Simulation summary

Q: What does r²SCAN give for Al8Mg3Na (P3m1, No. 156)?
A: The enthalpy of formation is 0.01 eV per atom.

Task: estimate the HSE06 result for ScO2 (C2/m).
Answer: enthalpy of formation -3.01 eV per atom

Task: estimate the r²SCAN result for FeVAs2 (P2_1/m, No. 11).
Answer: enthalpy of formation -0.35 eV per atom

Task: estimate the r²SCAN result for Pt2IrThB (P4mm, No. 99).
Answer: enthalpy of formation -0.94 eV per atom